LaSe$_2$Sr [P4/nmm] | r2SCAN | E$_f$: -2.30 eV per atom
AlAsTe$_3$Zn$_3$ [R3m] | r2SCAN+rVV10 | E$_f$: -0.50 eV per atom